Within MEAM (force field), L12 FePd3 (at 2.5 GPa) is found to have a lowest optical phonon at the zone centre (negative if imaginary) of 127.2 cm⁻¹.
Ba2SrS3 in P-3m1, #164 was studied in GGA-PBEsol, where its elastic constant C13 equals 34.62 GPa, its elastic constant C33 equals 76.72 GPa, its elastic constant C44 equals 37.68 GPa, its Poisson's ratio (Hill average) equals 0.254, its longitudinal speed of sound in a polycrystal equals 4.517 km/s and its transverse speed of sound in a polycrystal equals 2.595 km/s.